Calculated properties

Task: estimate the perturbation theory for the dielectric response (r²SCAN) result for NaInBr2 (space group Cmcm).
Answer: electronic dielectric constant used for the polaron calculation 5.12

Task: estimate the perturbation theory for the dielectric response (r²SCAN) result for CaY2Se4 (space group P2/m, no. 10).
Answer: electronic dielectric constant used for the polaron calculation 5.86

Q: What does perturbation theory for the dielectric response (r²SCAN) give for Ga4SnTeSe3 (space group Pnma, no. 62)?
A: The electronic dielectric constant used for the polaron calculation is 8.72.

Task: estimate the perturbation theory for the dielectric response (r²SCAN) result for YBiO2Br2 (space group Pmma, no. 51).
Answer: electronic dielectric constant used for the polaron calculation 4.87